DFT results

r²SCAN run on amorphous oxide of In and Ga in the atomic ratio 1:2, O atom (neighbours Ga at 2.03 Å (which has 5 O), Ga at 2.07 Å (4 O), In at 2.13 Å (5 O), In at 2.24 Å (4 O); 2.48 Å from the defect) at an O vacancy holding one H (charge 0; as H on metal; the missing O was bonded to 3 In and 1 Ga; nearest metals Ga at 1.8 Å, In at 2.2 Å, In at 2.4 Å, In at 2.8 Å and Ga at 3.0 Å) (remark: a learned potential made the glass; this form is never the stable one in HSE06) finished: integrated s spin density within the atom's PAW sphere = 0.006 electrons, on-site p spin magnetisation within the PAW radius = 0.046 electrons